Calculated properties

When cubic BeS(110) on an orthorhombic Ca3AsN(100) substrate is calculated with r2SCAN+rVV10, the work of separation is 0.406 J/m^2, the shortest distance across the interface is 3.02 Å and the interface dipole barrier is 1.20 eV.
We ran r2SCAN+rVV10 with HSE06 band edges on Pnma LaAsTe(100) on Pmn21 Cu2HgSiS4(110), fit 2 and found that its VBO (LaAsTe relative to Cu2HgSiS4) is 1.50 eV and its CBO (LaAsTe relative to Cu2HgSiS4) is 0.310 eV.